First-principles data

- reaction MoH(Cp)* → Mo(Cp)* + H* on Si-terminated hexagonal MoSi2(10-11): rev-vdW-DF2 TS Mo···H distance (bond cleavage) 2.33 angstrom, magnitude of the imaginary vibrational wavenumber at the saddle point, slab kept rigid 934 1/cm, transition-state net Bader charge of the adsorbate -0.07 e, ΔZPE‡ (forward) -0.08 eV